Calculations on an H atom (of a hydroxyl; nearest O at 0.973 and 1.94 Å; its O has Ga at 1.91 Å (which has 5 O), In at 2.18 Å (5 O)) at interstitial H (charge -1; as a hydroxyl; nearest metals Ga at 2.4 Å, In at 2.8 Å, In at 2.8 Å, Ga at 2.9 Å and Zn at 2.9 Å) in low-density amorphous InGaZnO4 (5.53 g/cm³) with LAK on r²SCAN geometries (remark: such values missed their lab check, which had only other elements; a learned potential made the glass; it may ionize in a larger cell; metals trap two of the electrons, and in HSE06 such forms are almost never as stable as charge +1; includes a lasting rearrangement of the glass) yield a ²H quadrupole coupling constant C_Q of 0.271 MHz and a quadrupolar asymmetry parameter ηQ of 0.04.
With PBEsol ΔSCF on r²SCAN+rVV10 geometries, we obtain for a C atom (in C7H9O2Si; bonded to H and 2 C; one of 5 alike) of the adsorbed product of the step O-SiPh(OMe)2* + H2O → O-SiPh(OH)(OMe)* + MeOH (earlier: SiPh(OMe)3 binds at O-H and loses OMe as MeOH) on amorphous SiO2 with a surface OH density of 4.1 nm⁻² (coverage = 0.69/nm2) (remark: its lab check passed, but had no case like this; one small patch, and a learned potential made the glass; the surface is metastable, as it has a lower form; the product may have lower forms) a C 1s BE (vs. E_vac of the adsorbate-free surface, one-point calibration to experiment) of 289.80 eV.